Calculated properties

We ran optB88-vdW//rev-vdW-DF2 on Ni(PF₃)₄* → Ni(PF₃)₃* + PF₃* on PF₃-precovered (1.9 nm⁻²) Ni/Si-terminated NiSi(111) (1.54 nm² surface supercell) (remark: the same calculation in rev-vdW-DF2 missed its lab check on clean surfaces' barriers) and found that its energy barrier for the surface reaction from the adsorbed initial state is 1.03 eV and its apparent activation barrier, referenced to the gas-phase reactant is 0.06 eV.

When B on the N site next to H in an interstitial position in h-boron nitride (space group P6₃/mmc, No. 194) (at the measured lattice, charge 0, spin 1/2, about Cs symmetry, nucleus: N with 3 B at 1.43 to 1.46 Å, 2.55 Å from the atom with the most spin, mean of 2 alike) is calculated with r²SCAN on HSE06 geometries, the e²Qq/h (¹⁴N) is -0.53 MHz and the spin density integrated over the atom's Voronoi cell is 0.025 electrons.

When a Ga atom (neighbours O at 1.90, 1.95, 1.97, 2.00, 2.14 and 2.22 Å; nearest metal Ga at 2.89 Å; 2.63 Å from the defect) at interstitial H (charge +1; as a hydroxyl; nearest metals In at 2.6 Å, Ga at 2.6 Å, In at 2.7 Å, In at 2.8 Å and In at 3.5 Å) in non-crystalline In-Ga oxide of metal composition In:Ga = 2:1 is calculated with r2SCAN meta-GGA (remark: such values missed their lab check; a learned potential made the glass), the C_Q(⁷¹Ga) is 27.1 MHz and the η_Q is 0.13.

We ran DD-PBE0 + transition-state theory with r²SCAN prefactors on interstitial H in amorphous In-Ga-Zn oxide (In:Ga:Zn = 1:4:1) (174-atom sample no. 7) (remark: a learned potential made the glass; the activation energy is too high, to judge by measurements) and found that its log10 of the diffusion prefactor in cm²/s (charge +1, 100 to 400 °C) is -2.0.

We ran DD-PBE0 on HSE06 geometries on Ga-site Ru in wurtzite gallium nitride (space group P6₃mc, No. 186) (charge 0, spin 1/2, about Cs symmetry, nucleus: N with 3 Ga at 1.91 to 1.95 Å and 1 Ru at 2.03 Å, 2.03 Å from the atom with the most spin, mean of 2 alike) and found that its isotropic part of the nitrogen-14 hyperfine tensor is 13.8 MHz, its axial part b of the ¹⁴N hyperfine interaction (A∥ = a_iso + 2b) is 4.35 MHz, its e²Qq/h (¹⁴N) is -0.60 MHz and its spin density integrated over the atom's Voronoi cell is 0.075 electrons.

We ran HSE06 + one-dimensional multiphonon theory on Tc on Ti's site in rutile TiO2 (space group P42/mnm) (net spin 2 μB at charge +1 and 3 μB at charge 0) (remark: depends on the cell's size; the host also self-traps holes; from an extrapolated curve; depends on where the coupling is taken; such values missed their lab check badly, and real capture can be far faster) and found that its hole trapping cross-section at 300 K, direct multiphonon mechanism, trap charge 0 before capture is 1.5e-19 cm², its hole trapping cross-section at 150 K, direct multiphonon mechanism, trap charge 0 before capture is 1.2e-19 cm², its hole trapping cross-section at 450 K, direct multiphonon mechanism, trap charge 0 before capture is 1.9e-19 cm², its direct multiphonon rate coefficient for hole capture at T = 300 K into the defect with initial charge q = 0 is 1.1e-12 cm³/s and its thermal activation energy of σ_p near 300 K, hole capture by the defect in charge state 0 is 0.01 eV.

We ran r2SCAN meta-GGA on cleavage along the (100) plane of Cu₃Sn (space group Pmmn, No. 59) (β-Cu3Ti-type (D0a) structure, axis choice b < c < a, separation at an interplanar gap of 1.35 Å, CuSn-terminated on one side, Cu-terminated on the opposite side) and found that its broken-bond density is 58.6 per nm² and its longitudinal elastic constant normal to the plane is 184 GPa.

When the reaction RhCp(CO)2* → Rh(cyclo[CCHCHCHCH])(CO)2* + H* on Rh(111) precovered with 5.7 CO per nm² (1.57 nm² surface supercell) is calculated with harmonic transition-state theory on RPBE//rev-vdW-DF2 (remark: a ligand is bound by another atom than usual; an adsorbate's ring lies on the surface, and has nearly left its metal; the barrier may be too high, as the path starts above the reactants' lowest state), the log10 of the reverse rate constant in s⁻¹ at 300 °C, per site at unit coverages is 4.0.